First-principles data

Crystal  Symmetry  System  Method  Remark  Average electron effective mass [m0]  experiment
K₃Mo₂O₇Br  No. 194  -  AM05  doubtful  3.29  -
Li2PbGeS4  I-4  -2% biaxial strain in the (001) plane  PBEsol  -  0.85  -
ordered Sn₀.₅Si₀.₅O₂  No. 82  under biaxial strain of -0.5% in the (110) plane  PBEsol  -  0.60  -
Ga3PAs2  Imm2  -  PBEsol  -  0.05  -
RbCd₂BO₃F₂  No. 155  -  mBJ  -  0.77  -
wurtzite cadmium selenide  -  under biaxial strain of -2.4% in the (0001) plane  PBE+D3(BJ)  -  0.06  unstrained CdSe (P63mc): electron mass = 0.13 m_e (at Γ)
LaBiIn₂O₆  No. 164  -  PBEsol  -  0.58  -
ordered In₁.₅Al₀.₅O₃  No. 146  -  WC  -  0.18  -
LiAuRe₂O₈  No. 82  -  r2SCAN  -  0.85  -
Cd2SnZnO4  Pm  -  r²SCAN+D3(BJ)  doubtful: the gap is so narrow that the bands may be inverted  0.35  -
HfZrS3Se  P3m1  -  LDA  doubtful: the gap is so narrow that the bands may be inverted  0.48  -
zinc-blende Si₀.₅Ge₀.₅  -  under biaxial strain of +1.5% in the (001) plane  WC  doubtful: the gap is so narrow that the bands may be inverted  0.28  -
MgSnZn₂O₄  No. 12  -  r2SCAN  -  0.66  -
ordered WS₁.₅Se₀.₅  -  isolated sheet, +2% equibiaxial in-plane strain  PBE  -  0.29  -
LaLuO3  P21/m  -  PBE  -  1.48  -
Sr₃HfTi₂O₉  No. 123  external pressure of 4 GPa  r2SCAN  -  0.66  -
ordered GaTe₀.₇₅Se₀.₂₅  No. 156  under biaxial strain of +1.5% in the (0001) plane  PBE+D3(BJ)  doubtful: the gap is so narrow that the bands may be inverted  0.11  -
SnGe₂N₄  No. 74  under biaxial strain of +0.75% in the (001) plane  LDA  -  0.12  -
ordered WSe₁.₅Te₀.₅  -  isolated sheet  LDA  -  0.35  -
ordered Ga₀.₅Al₀.₅P₀.₂₅As₀.₇₅  No. 115  under biaxial strain of +1% in the (001) plane, other dimensions fixed  PBEsol  -  0.10  -
ZrGe2SiO8  C2  -  PBE  -  0.68  -
ZrSi₂O₆  No. 21  -  AM05  -  0.67  -
Ba₂ZnTeO₆  No. 225  under biaxial strain of +1% in the (001) plane  PBEsol  -  0.19  -
LaLuSc₂O₆  No. 164  -  r2SCAN  -  0.94  -